First-principles data

[LDA] tetragonal Y3Zn2In (P4/mmm): density of electronic states g(E) within roughly 0.4 eV on either side of the Fermi level = 0.787 states/eV per atom
[r2SCANh] tetragonal Mg2SnSiN4 (I-42m), -1.5% uniaxial strain along [100]: theoretical band gap Eg = 2.57 eV
[HSE12+SOC] tetragonal TaNb2Mo5 (I4/mmm), -0.5% biaxial strain in the (001) plane: density of electronic states g(E) within roughly 0.2 eV on either side of the Fermi level = 0.412 states/eV per atom, energy difference ΔE with respect to the unstrained lattice = 1.298 meV per atom, half-trace of the in-plane stress tensor (compression negative) = -2.598 GPa
[SOGGA] orthorhombic MoNiGa (Imma): V/N = 12.7 A^3/atom